{"formula": "CaYPd6", "sg": "P4/mmm, No. 123", "xc": "DFT-r2SCAN", "σ_abs/V for a small spherical nanoparticle in water at λ = 400–700 nm [μm²/μm³]": 13, "σ_abs/V for a small spherical nanoparticle in water at λ = 700–1350 nm [μm²/μm³]": 6.0}